When a neutral Y vacancy in YPt2Pd in P4/mmm (32-atom cell) is calculated with DFT-r2SCAN, the density of states within about 0.4 eV of the Fermi level is 0.766 states/eV per atom.
We ran r²SCAN+rVV10 on a 2D form of h-BN (2L) and found that its mean distance to the nearest neighbour is 1.444 Å, its height between the outermost atoms is 3.302 Å and its mean spacing of the layers is 3.300 Å.
We ran DFT-HSE06 on the neutral copper vacancy (V_Cu) in Cu2NiPt in I4/mmm (pure-element reservoirs, 32-atom supercell) (remark: doubtful: it includes the strain energy of another functional's geometry) and found that its defect formation energy is -2.5 eV.
When As4S3Te3 in Cm is calculated with DFT (LDA), the hole mass (harmonic mean over directions) is 0.311 m_e.
When neutral antisite tellurium on the cadmium sublattice (Te_Cd) in Cd2HgMg2Te5 in C2 (pure-element reservoirs, 30-atom supercell) is calculated with optB88-vdW (remark: doubtful: it includes the strain energy of another functional's geometry), the defect formation energy is 2.4 eV.
When a (010)-oriented S2Si surface in Pna21 (11.6 Å thin film) is calculated with DFT-HSE06, the surface energy is 0.6 J/m2.
We ran DFT-HSE06 on aluminum-site nickel (Ni_Al) in Al2Ir3Ta in P4/mmm (1 of 8 replaced) (remark: doubtful) and found that its net spin moment of the cell is 1.543 μB.
We ran AM05 on Cr3Si-type PtV3 and found that its density of states within about 0.4 eV of the Fermi level is 1.263 states/eV per atom.